Computed values

r2SCAN+SOC gives Tl2Pb2Se3(1 1 0) surface [C2/m, no. 12] (film thickness 12.4 Å) an electron affinity χ of 3.63 eV.

GGA-PBEsol predicts that BaCa2Au2 [I4/mmm, no. 139] has a volume per atom of 29.9 Å3/atom.

HISS gives Sr2ZrSnO6(0 1 0) surface [P21/c, no. 14] (film thickness 8.7 Å) a calculated energy band gap of 4.95 eV.

r²SCAN predicts that a neutral niobium antisite on the hafnium site in Hf2TiNbSi8 [C222, no. 21] (supercell of 36 atoms) has a mean outward NN displacement Δr around the defect of -0.024 angstrom and a maximum host-atom displacement of 0.032 angstrom.

MACE-MPA-0 (machine-learned potential) predicts that Cr3Fe [R-3m] has a G_VRH of 108.6 GPa, a VRH-averaged elastic modulus E of 274.3 GPa, a c11 of 335.6 GPa, a c12 of 102.9 GPa, a c13 of 130.2 GPa and a c33 of 340.8 GPa.

HSE gives a silver substitutional on titanium in HfTiMoSi6 [P2, no. 3] (1 of 4 replaced) a density of states within about 0.4 eV of the Fermi energy of 0.244 states/eV per atom.

HISS predicts that Cs2MnF2Cl4(1 0 0) surface [I4/mmm, no. 139] (film thickness 6.9 Å) has a maximum spin magnetic moment on a single atom of 2.915 μB.

r²SCAN predicts that a gallium substitutional on zinc (5-fold site) in Sr3Ag3Zn8 [C2/m, no. 12] (1 of 16 replaced) has a density of states within about 0.4 eV of the Fermi energy of 0.429 states/eV per atom.